zinc-blende GaAs (space group F-43m), La on Ga's site, neutral, La relaxed off the site / r²SCAN (remark: rough, as an atom is too loosely held to be harmonic) / on-site force constant of La (softest direction): 2.7 eV/Å² / on-site force constant of La (intermediate direction): 12.9 eV/Å² / on-site force constant of La (stiffest direction): 12.9 eV/Å²
monoclinic hafnia, lanthanum atom occupying a hafnium lattice site, charge state -1 / GGA-PBEsol / on-site force constant of La (softest direction): 17.0 eV/Å² / on-site force constant of La (intermediate direction): 21.0 eV/Å² / on-site force constant of La (stiffest direction): 24.5 eV/Å²
sapphire (aluminum oxide), lanthanum atom occupying an aluminum lattice site, charge q = 0, with off-site relaxation of La / GGA-PBEsol / on-site force constant of La (softest direction): 14.5 eV/Å² / on-site force constant of La (intermediate direction): 33.9 eV/Å² / on-site force constant of La (stiffest direction): 33.9 eV/Å²